amorphous InGaZnO4 (cooled at 3 K/ps), Ga atom (bonded to 4 O; 2.49 Å from the defect) at interstitial H (charge -1; as a hydroxyl; nearest metals Ga at 2.5 Å, Zn at 2.5 Å, In at 2.6 Å, In at 2.6 Å and Zn at 3.3 Å) by DFT-r2SCAN (remark: not checked against measurements; a learned potential made the glass; it may ionize in a larger cell; metals trap two of the electrons, and in HSE06 such forms are almost never as stable as charge +1; without the cell's charged background, about 0.2 eV higher per unit of positive charge; with the core hole its sign may differ) → initial-state Ga 1s binding-energy shift (relative to its element's mean in the defect-free film) -0.19 eV, initial-state Ga 1s binding-energy shift (relative to the same atom without the defect) 0.04 eV